DFT results

1T-PdTe₂ / vdW-DF-cx / vacuum potential step across an isolated monolayer 0.00 eV